Task: estimate the LDA on r2SCAN+rVV10 geometries result for a freestanding HfO$_2$ membrane with (100) faces and 8 cation layers, derived from the tetragonal P42/nmc polymorph (indices based on a 3.6 × 3.6 × 5.2 Å unit cell, F substituted for 3 O per 37 Å² on each face, 2 F per O removed) (remark: not checked against measurements; it may have no barrier to the lower form; rough, as the bare film leaves this phase; only metastable).
Answer: energy change from the bare film (per O replaced by 2 F, taking up HF and giving off H2O, negative if favorable) -1.765 eV